{"compound": "Ge(100)-(2×1):Br with one Br per dimer atom", "system": "etch step (*Ge)2GeBr2 + H2O(g) → (*Ge)GeBr2(OH) + *GeH (H2O breaking the Ge-Ge back bond; once the site has reacted with 1 Br2), simulation cell of 1.28 nm²", "method": "RPBE//r2SCAN+rVV10", "remark": "not checked against measurements; includes the strain of a crowded layer; one ligand starts as a bridge to another atom; other bonds change too", "reaction energy from separated reactants to product [eV]": 0.22}
{"compound": "a Si vacancy with added 2 H near the interface of nitrided SiO2 on 4H-SiC(11-20)", "system": "2.2 Å into the 4H-SiC from interface 1", "method": "DFT-r2SCAN", "remark": "one site in one model; a broken-symmetry spin state; the same calculation in HSE06 missed its lab check", "defect level (0/-1) above E_V of 4H-SiC [eV]": 1.11}
{"compound": "SiH2(ads) → SiH(ads) + H(ads) on the Rh(100) surface", "method": "harmonic transition-state theory on RPBE//rev-vdW-DF2", "remark": "no saddle, as the path falls straight to the products; a reactant or product has no intact minimum", "log₁₀(k_−1/s⁻¹), reverse step, per site with θ = 1 for each reacting adsorbate, T = 300 °C": -0.2}
{"compound": "α-cristobalite SiO2(101) with 4.9 single silanols per nm²", "system": "band of the bend of OH bonded to Si (mixed with the Si-O stretch of OH bonded to Si; motion of the slab's own bonds; the lower in wavenumber of 2 such; 2 modes per cell) at the reacting site after the step O-SiMe3* + MoO2Cl2 → O-MoO2Cl* + SiMe3Cl (earlier: SiMe3(NMe2) binds at O-H and loses NMe2 as HNMe2), 1.6 nm² cell", "method": "DFT-PBEsol", "remark": "such values missed their lab check in r2SCAN+rVV10; the product may have lower forms; less sure, as it couples to atoms that were held", "harmonic vibrational frequency (intensity-weighted average) [1/cm]": 845}